## P6/mmm YSi2(10-11) on Pnma YScO3(100)
r2SCAN+rVV10 results
d<sub>min</sub> (film–substrate): 1.79 Å
interface dipole: 1.30 eV

## cubic GaAs(100) on top of cubic C(100)
r2SCAN+rVV10 results
d<sub>min</sub> (film–substrate): 1.99 Å

## monoclinic Ni<sub>3</sub>Sn<sub>4</sub>(100) on top of monoclinic As<sub>2</sub>Te<sub>3</sub>(100)
r2SCAN+rVV10 results
d<sub>min</sub> (film–substrate): 2.27 Å
interface dipole: -0.18 eV

## P21/m Ir4Si5(001) on Pnma Sb2S3(100)
r2SCAN+rVV10 results
d<sub>min</sub> (film–substrate): 2.10 Å
interface dipole: -0.64 eV

## TaN(10-11) [P-6m2] on top of rhombohedral RbPrSe<sub>2</sub>(0001)
r2SCAN+rVV10 results
d<sub>min</sub> (film–substrate): 3.75 Å
interface dipole: 2.24 eV

## hexagonal Ta<sub>2</sub>GaC(0001) on top of rutile CoF<sub>2</sub>(101)
r2SCAN+rVV10 results
d<sub>min</sub> (film–substrate): 2.13 Å
interface dipole: -0.66 eV

## cubic La(100) on top of scheelite-type SrZnF<sub>4</sub>(001)
r2SCAN+rVV10 results
d<sub>min</sub> (film–substrate): 2.39 Å
interface dipole: -1.05 eV

## orthorhombic Ir<sub>3</sub>Si<sub>4</sub>(100) on top of orthorhombic InS(101)
r2SCAN+rVV10 results
d<sub>min</sub> (film–substrate): 2.19 Å
interface dipole: 0.66 eV

## orthorhombic CaAg(001) on top of cubic AlP(110)
r2SCAN+rVV10 results
d<sub>min</sub> (film–substrate): 2.68 Å
interface dipole: -1.51 eV

## monoclinic NbAs<sub>2</sub>(001) on top of cubic La<sub>2</sub>O<sub>3</sub>(110)
r2SCAN+rVV10 results
d<sub>min</sub> (film–substrate): 1.95 Å
interface dipole: 2.53 eV

## cubic LaSb(100) on top of hexagonal ZnO(10-10)
r2SCAN+rVV10 results
d<sub>min</sub> (film–substrate): 2.36 Å
interface dipole: -0.77 eV

## rhombohedral Ga<sub>2</sub>O<sub>3</sub>(0001) on top of rhombohedral AlF<sub>3</sub>(10-11)
r2SCAN+rVV10 results
d<sub>min</sub> (film–substrate): 1.84 Å